At the r2SCAN+rVV10 level, C16H14Cl2CuN4S2 in P21/c shows a Cu 3d orbital occupancy per atom of 9.3, a Cu 3d-band center vs. VBM (occupied states) of -2.65 eV, a C 2p orbital occupancy per atom of 2.6, a C 2p-band center vs. VBM (occupied states) of -5.29 eV, a N 2p orbital occupancy per atom of 3.3 and a N 2p-band center vs. VBM (occupied states) of -4.66 eV.